Computed values

crystal  method  remark  result
W diffusion along the (10-11)[1-210] symmetric tilt grain boundary in hcp Ru  RPBE  the same calculation in r2SCAN missed its lab check  activation energy including any defect formation (along [1-210]) 3.76 eV; activation energy including any defect formation (along [10-1-2]) 4.28 eV; activation energy in the easiest direction minus the bulk's -1.15 eV; activation energy in the easiest direction minus the bulk's, plus the segregation energy -1.34 eV
H diffusion in W (bulk)  RPBE  the same calculation in r2SCAN missed its lab check  activation energy including any defect formation 0.20 eV